First-principles data

Within r²SCAN+rVV10, Fr2AgCl5 (space group I4mm, no. 107) is found to have a nearest neighbours (Ag–Cl) of 2.35 Å and a nearest neighbours (Fr–Cl) of 3.60 Å.
UAmO4 (space group R-3m, no. 166) was studied in r²SCAN+U, where its electron mass (in the ab plane) equals 3.2 m_e and its electron mass (along c) equals 12 m_e.
BaPdCu (space group P-6m2, no. 187) was studied in DFT-r2SCAN, where its colour CIELAB (L*) equals 72, its colour CIELAB (a*) equals -2, its colour CIELAB (b*) equals -3 and its colour CIELAB (C*) equals 3.
Within DFT-r2SCAN, Au2GeBi (space group R3m, no. 160) is found to have an electrons per atom (filled shells, Bi 6s) of 1.9, a band centre from the Fermi level (filled shells, Bi 6s) of -11.00 eV, an electrons per atom (filled shells, Bi 6p) of 3.1 and a band centre from the Fermi level (filled shells, Bi 6p) of -3.26 eV.